zinc-blende CdTe, germanium-on-cadmium substitution, total magnetization (μB): 1 for q = +1, 0 for q = 0
functional: HISS + one-dimensional multiphonon theory with HSE06 coupling
remark: from an extrapolated curve; other routes probably dominate; such values missed their lab check badly, and real capture can be far faster
direct MPE electron capture cross section at 300 K (initial charge +1): 2e-17 cm²

the gas-phase dissociative electron attachment e⁻ + ZnCl2(NHMe2) → ZnCl(NHMe2)⁻ (as loosely held pieces) + Cl
functional: CCSD(T)//ωB97X-D3(BJ)
remark: not checked against measurements
thermochemical reaction threshold ΔE(0 K): 3.09 eV